Computed values

When Sn7S5Se2 in R-3m is calculated with r²SCAN, the volume per atom is 25.3 Å^3/atom.

We ran PET-OMat-S (machine-learned potential) on Co3Ti3Ge2Si in P-62m (-2% uniaxial strain parallel to [11-20]) and found that its energy difference ΔE with respect to the unstrained lattice is 3.439 meV/atom and its uniaxial stress (tension positive) is -4.181 GPa.

We ran PET-MAD-S 1.6 (machine-learned potential) on RuBaO3 in P6_3mc (+3% equibiaxial strain in (10-10), other strain components zero) and found that its energy difference ΔE with respect to the unstrained lattice is 18.80 meV/atom and its mean in-plane stress (negative in compression) is 6.833 GPa.

When SrCaBeP2 in Cmc21 is calculated with PET-MAD-S 1.6 (machine-learned potential), the Voigt–Reuss–Hill shear modulus is 36.39 GPa, the isotropic Young's modulus in the Voigt–Reuss–Hill (VRH) scheme is 90.04 GPa, the Poisson's ratio (Voigt–Reuss–Hill average) is 0.237, the longitudinal sound speed in the polycrystalline material is 5.910 km s⁻¹, the transverse sound velocity vt of the polycrystalline aggregate is 3.469 km s⁻¹ and the θD from elastic constants is 409.7 K.

When CuCo3Cr2 in P4/mmm is calculated with SevenNet-0 (machine-learned potential), the volume per atom is 11.1 Å^3/atom.

We ran r2SCAN+rVV10 on C6H8Cl2N2Pd in P2/c and found that its electron effective mass is 1.68 m_e.

We ran PBEsol on InTi4N2S in P-6m2 (+2.4% (11-20) biaxial strain) and found that its volume per atom is 13.3 Å^3/atom.

When Co4Mn3Ge in P4/mmm is calculated with PBEsol (remark: doubtful: it relaxed to a cell whose proportions differ from the given one's by over 8%), the magnetization M is 1.63 μ_B/atom.